First-principles data

LAK on r2SCAN geometries predicts that an In atom (neighbours O at 2.10, 2.13, 2.19, 2.22, 2.26 and 2.27 Å; nearest metal Zn at 3.06 Å; 4.82 Å from the defect) at an O vacancy (charge +1; the missing O was bonded to 3 In and 1 Ga; nearest metals Ga at 1.8 Å, In at 2.3 Å, In at 2.5 Å, In at 2.7 Å and Ga at 3.3 Å) in amorphous InGaZnO4 of low density (5.53 g/cm³) (remark: not checked against measurements; a learned potential made the glass; the isotropic part lacks core polarization; this form is never the stable one in HSE06) has an isotropic hyperfine constant A_iso of ¹¹⁵In of 88.0 MHz, a principal ¹¹⁵In hyperfine coupling constant of least magnitude of 84.0 MHz, a middle eigenvalue of the In-115 hyperfine matrix (ordered by magnitude) of 85.0 MHz and a largest-magnitude eigenvalue of the In-115 hyperfine matrix of 96.0 MHz.